TASK gives a missing Si atom near the SiO2/4H-SiC(1-100) interface (5.6 Å past interface 2 into 4H-SiC, position bonded to 4 carbon atoms) (remark: one site in one model; shallow levels aren't counted; the defect moves or rebonds away from this site) a favoured charge state with the Fermi energy at the 4H-SiC VBM of 2 e and a stable charge state at the CBM of 4H-SiC of -3 e.